DFT results

- SiO2(101) (α-cristobalite, OSiMe3: 2.4 nm⁻², OH: 2.4 nm⁻²), intact adsorbed ZnEt2, coverage 0.61 × 10¹⁴ cm⁻²: r2SCAN on r2SCAN+rVV10 geometries (remark: one of several forms of this termination) vacuum-level shift upon adsorption (vs. the adsorbate-free surface) 0.15 eV
- (111) surface of TiN with a full NH overlayer where the next nitrogen layer would lie, surface Ti atom (bonded to 3 N, and to F of the adsorbate; 0.7 Å above the adsorbate-free surface's top heavy atom) beside reacted NF3 (split into F2HN (with H from the slab, with no bond to the surface) and F (on Ti)), coverage 1.08 × 10¹⁴ cm⁻²: RPBE ΔSCF on r2SCAN+rVV10 geometries (remark: its lab check passed, but had no case like this; an idealized termination; other products may be lower) Ti 2p3/2 relative binding energy (substrate line set to zero) 0.85 eV
- amorphous Y2Si2O7, reaction Si-O + NH3 → Si-NH2 + H-O of one molecule with one Si-O bond, at one 1.64 Å bond picked as typical, with the attacked Si bonded to 4 O, and the leaving O to 2 Si and 1 Y at angles of 101° and 121° to the bond, with the molecule beside it, before it reacts: r2SCAN+rVV10 (remark: a learned potential made the glass; other bonds change too) Bader effective charge of the Si being attacked 3.22 e, Bader charge on the leaving O atom -1.63 e, Bader charge of the molecule-derived N -1.53 e, net atomic charge of the transferred H from Bader analysis 0.52 e
- wurtzite GaN with Mg on 16.7% of the cation sites and Sn on 16.7% of the cation sites, stress-free, one quasi-random Ga32Mg8Sn8N48 cell: DFT-LDA (remark: not checked against measurements) κ⊥ (static, perpendicular to c, fixed strain) 10.59, static k value along c at fixed strain 11.81
- clean C54-TiSi2(001), N atom (bonded to C and Ta) of intact adsorbed Ta(NtBu)(NEt2)3, coverage 0.64 × 10¹⁴ cm⁻²: PBEsol ΔSCF on r2SCAN+rVV10 geometries (remark: not checked against measurements; the thin slab distorts; the surface is metastable, as it has a lower form; partly dissociated, with a bond stretched by over 18%; at best metastable, as a reacted form is lower; a bond of the surface opens) core-level N 1s binding-energy shift (relative to N bonded to C and Ta in gaseous Ta(NtBu)(NEt2)3, after adding the adsorbate-free surface's work function) -0.82 eV
- indium gallium oxide (amorphous, 1 In per 1 Ga), In atom (bonded to 6 O at 2.01 to 2.56 Å), defect-free, melt-quenched sample 7: LAK on r2SCAN geometries (remark: such values missed their lab check, which had only other elements; a learned potential made the glass) ¹¹⁵In nuclear quadrupole coupling constant (C_Q) -497 MHz
- reaction MoO2(acac)2* → MoO2(CH3C(O)CC(CH3)O)(acac)* + H* on Mo(110) precovered with 4.6 NH per nm², 1.75 nm² cell, acac: acetylacetonate: harmonic transition-state theory on r2SCAN+rVV10//rev-vdW-DF2 (remark: the same calculation in rev-vdW-DF2 missed its lab check on clean surfaces' barriers; may be too fast, as any rise to the separated fragments isn't counted) log₁₀ of the forward rate constant kf (s⁻¹) at 200 °C 7.3, log₁₀ of the forward rate constant kf (s⁻¹) at 300 °C 8.3, log₁₀ of the forward rate constant kf (s⁻¹) at 400 °C 9.1, log10(reaction probability per collision from the gas) at 300 °C, site blocking by the layer ignored 0.0
- bare Pt(111), C atom (in C9H15Pt; bonded to 3 H and Pt; 5.7 Å above the adsorbate-free surface's top heavy atom) of the adsorbed product of the step Pt(MeCp)Me3 → C9H15Pt* + H* (Pt(MeCp)Me3 dissociates at a C-H bond of the ring's methyl), coverage 0.94 per nm²: RPBE ΔSCF on r2SCAN+rVV10 geometries (remark: its lab check passed, but had no case like this; the program warned about the relaxation's electronic state; the product may have lower forms; a charge-transfer final state, so the main line may lie higher) C 1s BE (vs. EF, one-point calibration to experiment) 283.86 eV